Formula & Case & Functional & Remark & PE vs. resting slab + distant projectile [eV] \\
\hline
graphite(0001) & one impact of a neutral 14 eV Ar atom, incident at 60° from the normal, on a line that passes 1.79 Å from C at the top and 1.37 Å from C at the top, slab at 0 K, at the moment of the greatest force on the projectile & PBEsol on r2SCAN geometries & not checked against measurements; one trajectory, not a mean & 2.42 \\
initially bare Si(100), with buckled dimers (p(2×2)), after adding 13.5 F per nm² & one impact of a neutral 25 eV Ar atom, incident along the normal, on a line that passes 1.99 Å from F 0.9 Å above the top and 1.23 Å from F 0.2 Å below the top, slab at 0 K, at the moment of the greatest force on the projectile & RPBE on r2SCAN geometries & not checked against measurements; one trajectory, not a mean & 6.54 \\
bare monoclinic HfO2(-111) & one impact of a neutral 35 eV Ar atom, incident along the normal, on a line that passes 0.80 Å from O 1.2 Å below the top and 1.59 Å from Hf 1.2 Å below the top, slab at 0 K, at the moment of the greatest force on the projectile & PBEsol on r2SCAN geometries & not checked against measurements; one trajectory, not a mean & 15.71 \\
clean (0001) surface of ruthenium & one impact of a neutral 15 eV Ar atom, incident along the normal, aimed at a point 0.1 Å from the middle of the widest gap between the top atoms, on a line that passes 1.46 Å from Ru at the top and 1.58 Å from Ru at the top, slab at 0 K, at the moment of the greatest force on the projectile & DFT-r2SCAN & not checked against measurements; one trajectory, not a mean & 10.75 \\